Compound  Symmetry  System  Method  Result
GeSi4C5  I-4  -  PET-MAD-S 1.6 (machine-learned potential)  energy of formation -0.20 eV/atom
BiAuNiSn  P3m1  -  LDA  theoretical band gap 0.00 eV
YGaN2  P-4m2  -  GW (G₀W₀@PBE)  theoretical smallest direct gap 2.330 eV
InAlS3  C2/m  -  PBE  mean electron mass 0.14 m_e
Ti9Co4NiGe8  Immm  -  PBE  largest spin moment on one atom 0.000 μB
Nb2AsP  Pc  at 6 GPa  PET-OMAD-S+D3(BJ) (machine-learned potential)  volume 15.3 Å³/atom
SnPtS2Se2  -  nanosheet, both in-plane lattice constants changed by -1.2%  GLLB-SC  theoretical band gap 1.47 eV
PbSnSeTe  P4/mmm  -1% uniaxial deformation along [110]  PBEsol  volume 29.8 Å³/atom